First-principles data

Formula & Space group & Theory & Shear modulus [GPa] & Young's modulus [GPa] \\
\hline
NiScBC & P4/nmm & DFT-PBEsol & 104 & 263 \\
Nb3P & Pm-3n & DFT (r2SCAN) & 98 & 251 \\
CaHgIn2 & I4/mmm & DFT (r2SCAN) & 20 & 52 \\
In5Sr & P6/mmm & DFT (r2SCAN) & 13 & 36 \\
CoRe3 & P63/mmc & DFT (r2SCAN) & 178 & 457 \\
In4Au3Sr2 & P-62m & DFT (r2SCAN) & 22 & 59 \\
Cr2ZnTe4 & Fd-3m & DFT (r2SCAN) & 29 & 75 \\
L21 Zn2AuAg & - & DFT (r2SCAN) & 27 & 75 \\
Al2Zn3Sr3 & Cmcm & DFT (r2SCAN) & 23 & 57 \\
WFe2O6 & Pbcn & r2SCAN+U & 66 & 176 \\
Rh2O3 & Pbcn & DFT (r2SCAN) & 124 & 320 \\
Re4PrSi2 & Cmmm & DFT (r2SCAN) & 117 & 288 \\
SnBa4Sb & I4mm & DFT (r2SCAN) & 14 & 35 \\
Mo13Ti3 & C2/m & r2SCAN+rVV10 & 102 & 269 \\
CrMn2SbO6 & R3 & DFT (r2SCAN) & 55 & 149 \\
ZrSc3B8 & P6/mmm & DFT (r2SCAN) & 213.5 & 476 \\